First-principles data

Q: What does r2SCAN meta-GGA give for the lanthanum iridium silicide La2Ir2Si (No. 15)?
A: The N(EF) including spin-orbit coupling is 0.58 per eV per atom and the E_coh (SOC) is 5.94 eV/atom.

Q: What does r²SCAN+rVV10 give for the lanthanum tin oxide La3SnO (No. 12)?
A: The N(EF) including spin-orbit coupling is 0.59 per eV per atom.

Q: What does r2SCAN meta-GGA give for Ir2Sn3 intermetallic (No. 15)?
A: The N(EF) including spin-orbit coupling is 0.34 per eV per atom.

Task: estimate the r2SCAN meta-GGA result for Co14IrPt intermetallic (No. 123).
Answer: N(EF) including spin-orbit coupling 0.76 per eV per atom and E_coh (SOC) 4.77 eV/atom

Task: estimate the r2SCAN meta-GGA result for Ag2HfSn intermetallic (No. 123).
Answer: N(EF) including spin-orbit coupling 0.36 per eV per atom

Task: estimate the r2SCAN meta-GGA result for Mg5Pd4Sn intermetallic (No. 123).
Answer: N(EF) including spin-orbit coupling 0.33 per eV per atom

Task: estimate the r2SCAN meta-GGA result for Pb (Im-3m).
Answer: N(EF) including spin-orbit coupling 0.66 per eV per atom

Task: estimate the r²SCAN+U result for the actinium chromium osmium oxide AcCrOsO6 (No. 149).
Answer: N(EF) including spin-orbit coupling 0.07 per eV per atom

Q: What does r2SCAN meta-GGA give for Pt4Ga3Al (R3)?
A: The N(EF) including spin-orbit coupling is 0.20 per eV per atom.

Task: estimate the r2SCAN meta-GGA result for ordered VW0.2Mo0.8 (No. 123).
Answer: N(EF) including spin-orbit coupling 0.65 per eV per atom

Q: What does r2SCAN meta-GGA give for Au2MnAl intermetallic (No. 123)?
A: The N(EF) including spin-orbit coupling is 0.28 per eV per atom.

Q: What does r2SCAN meta-GGA give for ThCr2Si2-type TlCo2S2 (I4/mmm)?
A: The N(EF) including spin-orbit coupling is 0.39 per eV per atom.

Task: estimate the r2SCAN meta-GGA result for Mg4AuZn intermetallic (No. 97).
Answer: N(EF) including spin-orbit coupling 0.31 per eV per atom

Q: What does r2SCAN meta-GGA give for Sr2AgGa4Sn3 (P-4m2)?
A: The N(EF) including spin-orbit coupling is 0.36 per eV per atom.

Task: estimate the r2SCAN meta-GGA result for the lanthanum gold carbide La6Au2C (No. 14).
Answer: N(EF) including spin-orbit coupling 0.88 per eV per atom

Task: estimate the r2SCAN meta-GGA result for Y2Pt2Ga (Immm).
Answer: N(EF) including spin-orbit coupling 0.55 per eV per atom